First-principles data

Si(100)-(2×1), with one Br on each dimer atom, recoil ejection of SiBr from the surface, kick along the outward normal to the group SiBr as a whole, which has 3 Si-Si bonds to the surface and whose Si lies 2.10 Å below the highest atom, 1.18 nm² cell at 0 K, one trajectory after a recoil of 17.36 eV
functional: r2SCAN molecular dynamics
magnetic moment within the SiBr's atomic spheres (at 9.39 fs): 0.00 μB
magnetic moment within the SiBr's atomic spheres (at 19.23 fs): 0.00 μB
magnetic moment within the SiBr's atomic spheres (at 29.38 fs): 0.00 μB
magnetic moment within the SiBr's atomic spheres (at 39.95 fs): 0.21 μB
magnetic moment within the SiBr's atomic spheres (at 52.88 fs): 0.12 μB
magnetic moment within the SiBr's atomic spheres (at 64.61 fs): 0.08 μB